r2SCAN+D3(BJ) run on 4Hb-TaS₂, (0001)-plane biaxial strain: +0.5% finished: mean density of states in a window of roughly ±0.4 eV centred on EF = 0.520 states/eV per atom, E_strain = 0.756 meV atom⁻¹, average in-plane stress (σxx + σyy)/2 (tensile > 0) = 1.242 GPa
DFT-PBEsol run on ordered PtSi₀.₅Ge₁.₅ (Pm) finished: mean density of states in a window of roughly ±0.4 eV centred on EF = 0.358 states/eV per atom, Hill-averaged shear modulus GH = 59.81 GPa, aggregate Young's modulus Y (VRH) = 157.0 GPa, frequency of the highest optical mode at Γ in the computed cell = 371.5 cm^-1, mixing energy relative to PtGe₂ and PtSi₂ in the Pnnm structure = 0.404 meV atom⁻¹, Poisson's ratio (Voigt–Reuss–Hill average) = 0.312
DFT (r2SCAN) run on platinum cobalt nickel germanide (PtCo₂NiGe₂) (Pmm2) finished: mean density of states in a window of roughly ±0.4 eV centred on EF = 0.582 states/eV per atom, spin polarization around the Fermi energy = -56.51 %, maximum local spin moment = 1.701 Bohr magnetons
optB86b-vdW run on Mn3CoSn8 (P422) finished: mean density of states in a window of roughly ±0.4 eV centred on EF = 0.746 states/eV per atom, spin polarization around the Fermi energy = -12.30 %, maximum local spin moment = 3.320 Bohr magnetons
DFT-PBEsol run on L10 PdMn (P4/mmm), ε_[001] = +3%, uniaxial finished: mean density of states in a window of roughly ±0.4 eV centred on EF = 0.612 states/eV per atom, frequency of the highest optical mode at Γ in the computed cell = 213.9 cm^-1, maximum local spin moment = 3.692 Bohr magnetons, E_strain = 5.162 meV atom⁻¹, tension-positive uniaxial stress = 3.874 GPa [experiment: unstrained PdMn (CuAuI type, P4/mmm): ordered moment = 4.4 μB (for Mn, 298 K, neutron diffraction)]
vdW-DF3-opt1 run on indium tin antimonide (InSnSb) (P3m1) finished: mean density of states in a window of roughly ±0.4 eV centred on EF = 0.389 states/eV per atom
DFT-PBEsol run on intermetallic WAl (Fd3̄m) finished: mean density of states in a window of roughly ±0.4 eV centred on EF = 0.338 states/eV per atom, ħω_p (directional average) = 3.131 eV, product of resistivity and electron mean free path, averaged over directions = 27.17 10⁻¹⁶ Ω m², total energy with respect to the P4/nmm structure = 67.80 meV atom⁻¹
AM05 run on hafnium zirconium titanium nitride (HfZr₂TiN₂) (Amm2) finished: mean density of states in a window of roughly ±0.4 eV centred on EF = 0.523 states/eV per atom
TASK run on L12 Pd₃Fe (Pm3̄m) finished: mean density of states in a window of roughly ±0.4 eV centred on EF = 0.629 states/eV per atom, spin polarization around the Fermi energy = -43.02 %, maximum local spin moment = 3.661 Bohr magnetons [experiment: ordered moment = 2.73 μB (Cu3Au type, for Fe, 300 K, neutron diffraction and magnetization)]
DFT (LDA) run on Sc3BiSbTe (C2/c) finished: mean density of states in a window of roughly ±0.4 eV centred on EF = 0.433 states/eV per atom, mixing energy relative to Sc₃Sb₂Te and Sc₃Bi₂Te in the Immm structure = 0.158 meV atom⁻¹
hybrid DFT (HSE06) run on intermetallic Ti₃Fe₂In (P4/mmm) finished: mean density of states in a window of roughly ±0.4 eV centred on EF = 0.410 states/eV per atom
DFT-PBEsol run on intermetallic W₂Co₆AlCu₃ (I4mm) finished: mean density of states in a window of roughly ±0.4 eV centred on EF = 1.079 states/eV per atom, spin polarization around the Fermi energy = -30.63 %, Hill-averaged shear modulus GH = 97.11 GPa, aggregate Young's modulus Y (VRH) = 254.1 GPa, frequency of the highest optical mode at Γ in the computed cell = 334.9 cm^-1, maximum local spin moment = 1.322 Bohr magnetons
hybrid DFT (HSE06) run on iron cobalt aluminum carbide (FeCo₂AlC) (P4/mmm) finished: mean density of states in a window of roughly ±0.4 eV centred on EF = 0.234 states/eV per atom, spin polarization around the Fermi energy = -22.36 %, maximum local spin moment = 2.526 Bohr magnetons
LDA (VWN) run on intermetallic Hf₂NbIn (Cmmm) finished: mean density of states in a window of roughly ±0.4 eV centred on EF = 1.008 states/eV per atom
DFT-PBEsol run on intermetallic Hf₂NbRh₆Zn₃ (Immm), ε_[010] = -2.25%, uniaxial finished: mean density of states in a window of roughly ±0.4 eV centred on EF = 0.445 states/eV per atom, E_strain = 2.272 meV atom⁻¹, tension-positive uniaxial stress = -2.538 GPa
DFT (r2SCAN) run on intermetallic Ir₄Mg₃In₅ (P4̄3m) finished: mean density of states in a window of roughly ±0.4 eV centred on EF = 0.380 states/eV per atom
vdW-DF2 run on Co₈B₃C (P422) finished: mean density of states in a window of roughly ±0.4 eV centred on EF = 1.007 states/eV per atom, spin polarization around the Fermi energy = -60.28 %, maximum local spin moment = 1.180 Bohr magnetons
DFT-PBEsol run on titanium bismuth arsenide (Ti₂BiAs₃) (Fmm2) finished: mean density of states in a window of roughly ±0.4 eV centred on EF = 0.334 states/eV per atom, frequency of the highest optical mode at Γ in the computed cell = 325.5 cm^-1
HSE03 run on intermetallic Mg₃Pt₆CoNi₂ (C2/m) finished: mean density of states in a window of roughly ±0.4 eV centred on EF = 0.284 states/eV per atom, spin polarization around the Fermi energy = -17.58 %, maximum local spin moment = 2.604 Bohr magnetons
hybrid DFT (HSE06) run on ordered Ta₀.₅Nb₀.₅C (P6̄) finished: mean density of states in a window of roughly ±0.4 eV centred on EF = 0.339 states/eV per atom
DFT (r2SCAN) run on barium lanthanum telluride (BaLaTe₂) (C2/m) finished: mean density of states in a window of roughly ±0.4 eV centred on EF = 0.545 states/eV per atom
hybrid DFT (HSE06) run on intermetallic AuSn (P2/m) finished: mean density of states in a window of roughly ±0.4 eV centred on EF = 0.350 states/eV per atom
HISS run on Hf3Fe2Ni (P4/mmm) finished: mean density of states in a window of roughly ±0.4 eV centred on EF = 0.396 states/eV per atom
DFT (r2SCAN) run on Tl3InP2Bi2 (C2) finished: mean density of states in a window of roughly ±0.4 eV centred on EF = 0.122 states/eV per atom, frequency of the highest optical mode at Γ in the computed cell = 288.3 cm^-1, mixing energy relative to In₂PBi and Tl₂PBi in the I4̄2d structure = 2.38 meV atom⁻¹
DFT (LDA) run on intermetallic Ti₂TaAl₉ (Fmmm) finished: mean density of states in a window of roughly ±0.4 eV centred on EF = 0.356 states/eV per atom
DFT (LDA) run on Hf₅S₃Se₅Te₂ (P3m1), (0001)-plane biaxial strain: +1.5% finished: mean density of states in a window of roughly ±0.4 eV centred on EF = 0.213 states/eV per atom
hybrid DFT (HSE06) run on iron cobalt boride (FeCoB) (Ima2) finished: mean density of states in a window of roughly ±0.4 eV centred on EF = 0.311 states/eV per atom, spin polarization around the Fermi energy = -37.02 %, maximum local spin moment = 3.186 Bohr magnetons
hybrid DFT (HSE06) run on sodium oxide (NaO₃) (Imm2) finished: mean density of states in a window of roughly ±0.4 eV centred on EF = 0.230 states/eV per atom
rMS-RPBEl run on cadmium lead selenide (CdPbSe₂) (P4/mmm) finished: mean density of states in a window of roughly ±0.4 eV centred on EF = 0.170 states/eV per atom, mixing energy relative to PbSe and CdSe in the Fm3̄m structure = 49.91 meV atom⁻¹
DFT-PBEsol run on Fe6Sn3SiGe2 (Immm) finished: mean density of states in a window of roughly ±0.4 eV centred on EF = 0.769 states/eV per atom, Hill-averaged shear modulus GH = 25.13 GPa, aggregate Young's modulus Y (VRH) = 72.09 GPa, frequency of the highest optical mode at Γ in the computed cell = 269.1 cm^-1, mixing energy relative to Fe₂SnGe and Fe₂SnSi in the Fm3̄m structure = 3.763 meV atom⁻¹, Poisson's ratio (Voigt–Reuss–Hill average) = 0.434
DFT (LDA) run on hafnium titanium sulfide (Hf₅TiS₆) (P6̄2m) finished: mean density of states in a window of roughly ±0.4 eV centred on EF = 0.160 states/eV per atom
DFT (r2SCAN) run on Ti10CdIn (C2/m) finished: mean density of states in a window of roughly ±0.4 eV centred on EF = 1.222 states/eV per atom, frequency of the highest optical mode at Γ in the computed cell = 263.0 cm^-1, mixing energy relative to Ti₅In and Ti₅Cd in the Cmmm structure = -2.936 meV atom⁻¹